DFT results

Measurements on bulk TiZnO3 (R-3) find a band gap of 3.1 eV. When TiZnO3(110) surface in P-1, No. 2 (11.7 Å film) is calculated with r²SCAN, the theoretical band gap is 3.42 eV.
When Cu3Ni2 in C2/m, No. 12 is calculated with HSE, the theoretical band gap is 0.00 eV.
We ran r²SCAN+D3(BJ) on ZrHfIBr3Cl2 in P1, No. 1 (remark: doubtful: the cells may differ in a second way, such as a distortion that only some of them made, so their differences needn't come from the stated change) and found that its theoretical band gap is 0.26 eV.
We ran GGA-PBEsol on In4ZnCa3N4 in I4mm, No. 107 and found that its theoretical band gap is 0.00 eV.
When NiAgAl3 in R3m is calculated with rev-vdW-DF2, the theoretical band gap is 0.00 eV.
We ran HSE on SnPt2Ca2(100) surface in Immm, No. 71 (4.4 Å film) and found that its theoretical band gap is 0.00 eV.
When a sheet of InGeTe in R-3m (2 layers) is calculated with rVV10, the theoretical band gap is 0.00 eV.
Experimentally, bulk SnS (Pnma) has a band gap of 1.08 eV (300 K, optical absorption). We ran MS0 on SnS(100) surface in I4/m, No. 87 (5.5 Å film) and found that its theoretical band gap is 1.44 eV.
When a sheet of TaSn3S4Se4 in Pm (1 layer) is calculated with HISS, the theoretical band gap is 0.00 eV.
When Cu2AgCa2(010) surface in C2/c, No. 15 (11.1 Å film) is calculated with HSE, the theoretical band gap is 0.00 eV.
We ran HSE12s on CdBeSe2(010) surface in Pmc21, No. 26 (20.9 Å film) and found that its theoretical band gap is 2.67 eV.
When Pt2La3Ge4(010) surface in C2/m, No. 12 (8.7 Å film) is calculated with HSE, the theoretical band gap is 0.00 eV.